First-principles data

compound & symmetry & system & theory & average Poisson strain [%] \\
\hline
hafnium zirconium nitride (Hf$_4$Zr$_3$N$_7$) & R$\bar{3}$m, rhombohedral & uniaxial strain ∥ [0001]: -1% & DFT (PBEsol) & 0.299 \\
InGaNSb & R3m & -1.6% uniaxial strain along [0001] & DFT (PBEsol) & 0.468 \\
In4Al2P3Sb3 & P3m1 & +0.75% uniaxial strain along [0001] & DFT (PBEsol) & -0.171 \\
SbVSe4 & P-6m2 & +1% uniaxial strain along [11-20] & PBE+D3(BJ) & -0.261 \\